DFT results

| crystal | space group | case | functional | result |
|---|---|---|---|---|
| Nb3Ru4Cu | I4/mmm | (100) surface, 4.4 Å film | DFT (r2SCAN) | mean nearest-neighbour distance 2.500 Å; slab thickness d between the centres of the outermost atoms 2.285 Å; minimum atomic pair distance r_min 2.446 Å |
| Cu3Pd(100) slab | I4/mmm, tetragonal | slab thickness = 5.5 Å | DFT (r2SCAN) | mean nearest-neighbour distance 2.542 Å; slab thickness d between the centres of the outermost atoms 3.784 Å; minimum atomic pair distance r_min 2.525 Å |
| Zr3MoAl2N2 | P3m1 | (11-20) surface, 4.8 Å film | DFT (r2SCAN) | mean nearest-neighbour distance 2.264 Å; slab thickness d between the centres of the outermost atoms 3.306 Å; minimum atomic pair distance r_min 2.018 Å |
| β-OsP4(001) slab | - | slab thickness = 4.7 Å | DFT (r2SCAN) | mean nearest-neighbour distance 2.226 Å; slab thickness d between the centres of the outermost atoms 4.100 Å; minimum atomic pair distance r_min 2.200 Å |
| Sn2RhCa | - | (001)-oriented film, about 15 Å thick, with indium in place of the outermost tin | DFT (PBEsol) | mean nearest-neighbour distance 2.761 Å; thickness excluding van der Waals radii 14.19 Å; separation between a replacement atom and the closest atom in the rest of the thin film 2.690 Å |
| AlNiRhY2(100) slab | Imm2, orthorhombic | slab thickness = 8.2 Å | DFT (r2SCAN) | mean nearest-neighbour distance 2.582 Å; slab thickness d between the centres of the outermost atoms 6.317 Å; minimum atomic pair distance r_min 2.410 Å |
| Ag2Al | Cm | (010) surface, 8.7 Å film | DFT (r2SCAN) | mean nearest-neighbour distance 2.695 Å; slab thickness d between the centres of the outermost atoms 7.277 Å; minimum atomic pair distance r_min 2.648 Å |
| Al3Ag4(100) slab | Immm, orthorhombic | slab thickness = 6.1 Å | DFT (r2SCAN) | mean nearest-neighbour distance 2.664 Å; slab thickness d between the centres of the outermost atoms 4.742 Å; minimum atomic pair distance r_min 2.619 Å |